CsFe3(SeO3)2F6 (P-3m1), (10-12) surface, ending in F over O, from the bulk band edges / HSE06 hybrid DFT / CBM depth below vacuum 5.01 eV
YPtSb (F-43m), (311) surface, ending in Pt over Sb, from the bulk band edges / HSE06 hybrid DFT / CBM depth below vacuum 3.67 eV
Fe2ScF9 (P-3m1, #164), (0001) face, top layer a half-occupied layer of F, then Fe, from the bulk band edges / HSE06 hybrid DFT / CBM depth below vacuum 6.62 eV
ordered MgGeAs1.5P0.5 (C2, #5), (100) face, top layer a half-occupied layer of As, then MgGe, from the bulk band edges / r2SCAN meta-GGA / CBM depth below vacuum 3.90 eV
GaAlP2 (P-4m2), (100) surface, ending in GaP over AlP, from the bulk band edges / HSE06 hybrid DFT / CBM depth below vacuum 3.75 eV
Ca4(CN2)N2 (Pnma, #62), (102) face, top layer N (out of CaN2), then C (out of CaC), Ca (out of CaC), CaN, CaCN2, CaN (out of CaN2) and N, from the bulk band edges / HSE06 hybrid DFT / CBM depth below vacuum 1.26 eV
SrZnTeO5 (C2/c, #15), (110) face, top layer SrO, then Zn, from the bulk band edges / HSE06 hybrid DFT / CBM depth below vacuum 3.11 eV
Rb3VO(CO3)(O2)2 (Cm), (010) surface, ending in Rb over O, from the bulk band edges / r2SCAN meta-GGA / CBM depth below vacuum 1.41 eV
SrVHTeO6 (P21/c, #14), (100) face, top layer O, then VO, from the bulk band edges / HSE06 hybrid DFT / CBM depth below vacuum 4.05 eV
Ca4BiSbO (I4mm, #107), (101) face, top layer a half-occupied layer of CaO, then Ca, from the bulk band edges / r²SCAN+rVV10 / CBM depth below vacuum 1.70 eV
LaSi2P6 (Cmc21), (110) surface, ending in 2 P over LaSiP, from the bulk band edges / r2SCAN meta-GGA / CBM depth below vacuum 4.16 eV
Mg2OSe (Pmmn, #59), (001) face, top layer MgSe, then O, from the bulk band edges / HSE06 hybrid DFT / CBM depth below vacuum 2.27 eV
Sm2Ta2O7Cl2 (C2/m, #12), (001) face, top layer O, then SmO2, from the bulk band edges / HSE06 hybrid DFT (remark: 4f levels left out) / CBM depth below vacuum 3.03 eV
BiGaAl2O6 (C2/c, #15), (100) face, top layer AlO2, then O, from the bulk band edges / HSE06 hybrid DFT / CBM depth below vacuum 3.46 eV
C15H16AgN3O3S (P-1, #2), (110) face, top layer 2 H (out of C2H5S), then a half-occupied layer of C, C2H3S (out of C2H5S) and C3H, from the bulk band edges / r²SCAN+rVV10 / CBM depth below vacuum 2.26 eV
huntite-type yttrium gallium borate, (01-12) face, top layer O, then GaBO (out of YGaB2O2), O and O, from the bulk band edges / HSE06 hybrid DFT / CBM depth below vacuum 1.78 eV
NASICON-type calcium titanium phosphate, (0001) face, top layer Ti, then 3 O, from the bulk band edges / r2SCAN meta-GGA / CBM depth below vacuum 5.58 eV
BaAl2Se4 (Cccm, #66), (001) face, top layer a half-occupied layer of Ba, then Se, from the bulk band edges / r²SCAN+rVV10 / CBM depth below vacuum 0.96 eV
MgCr3O9 (Cc, #9), (11-2) face, top layer O, then O, a half-occupied layer of O and CrO, from the bulk band edges / HSE06 hybrid DFT / CBM depth below vacuum 6.07 eV
ordered Hg0.75Zn0.25S (P-43m, #215), (100) face, top layer a half-occupied layer of Hg, then 2 S, from the bulk band edges / r²SCAN+rVV10 / CBM depth below vacuum 5.24 eV
ordered Sc2Se0.5S2.5 (C2/m, #12), (201) face, top layer a half-occupied layer of Se, then S, from the bulk band edges / HSE06 hybrid DFT / CBM depth below vacuum 5.67 eV
CrVO4-type indium(III) phosphate (Cmcm, #63), (112) face, top layer O, then O and O, from the bulk band edges / HSE06 hybrid DFT / CBM depth below vacuum 4.71 eV
Mg2TaN3 (C2/c, #15), (20-1) face, top layer Mg2TaN3, then Mg2TaN3, from the bulk band edges / HSE06 hybrid DFT / CBM depth below vacuum 2.53 eV
Cr2S3 (P-31c), (10-10) surface, ending in Cr3S4 over Cr2S4, from the bulk band edges / r2SCAN meta-GGA / CBM depth below vacuum 5.36 eV
Cu2C3N3H5I2 (P-1, #2), (-111) face, top layer H, then N, from the bulk band edges / HSE06 hybrid DFT / CBM depth below vacuum 2.70 eV
HgZnTe2 (P-4m2), (112) surface, ending in Te over HgZn, from the bulk band edges / HSE06 hybrid DFT / CBM depth below vacuum 4.35 eV
SnGe7Te8 (R3m), (01-15) surface, ending in Sn over 3 Ge, from the bulk band edges / r²SCAN+rVV10 / CBM depth below vacuum 3.98 eV
Mn3Fe4V6O24 (P-1, #2), (001) face, top layer a half-occupied layer of O, then Fe, from the bulk band edges / r²SCAN+U / CBM depth below vacuum 4.98 eV
Nd2Co(SO4)2(TeO3)2 (P-1), (001) surface, ending in half a plane of Co over O, from the bulk band edges / r²SCAN+U (remark: 4f levels left out) / CBM depth below vacuum 2.44 eV
CdInPS (R3m, #160), (01-18) face, top layer CdInPS, then CdInPS, from the bulk band edges / r²SCAN+rVV10 / CBM depth below vacuum 4.47 eV
C28H22CuN8O6 (P-1, #2), (010) face, top layer H, then O (out of CHO), H, a half-occupied layer of H, H, 2 N, C, CH (out of CHO) and O, from the bulk band edges / r²SCAN+rVV10 / CBM depth below vacuum 3.86 eV
ordered Ba0.5Ca0.5Ga2O4 (Imm2, #44), (010) face, top layer Ga2O3, then Ga2O3, from the bulk band edges / HSE06 hybrid DFT / CBM depth below vacuum 2.83 eV